We ran PBEsol on rescaled r2SCAN geometries on cleavage through a sheet of Hf on Cu sites in the (100) plane of Cu (space group Fm-3m) (3.92 Hf per nm² or 1 per 4 primitive cells of the plane, neutral cell, cut between atomic planes 1.79 Å apart) (remark: the same calculation in r2SCAN missed its lab check) and found that its change in the relaxed work of separation per Hf atom (its segregation energy from the crystal to the new surface, negative if it embrittles) is -0.06 eV and its relative change in the relaxed work of separation (from the pure crystal's) is -1.1 %.
We ran r2SCAN+rVV10 on r2SCAN geometries on (001) cleavage with Hf replacing Mo atoms at the fracture plane in MoSi2 (space group I4/mmm) (C11b structure, 2.44 Hf per nm² or 1 per 4 primitive cells of the plane, neutral cell, cut between atomic planes 1.33 Å apart, with Si outermost on both sides) (remark: not checked against measurements) and found that its change in the relaxed work of separation per Hf atom (its segregation energy from the crystal to the new surface, negative if it embrittles) is -1.52 eV, its relative change in the relaxed work of separation (from the pure crystal's) is -10.9 % and its relaxed work of separation (both faces together) is 4.88 J/m².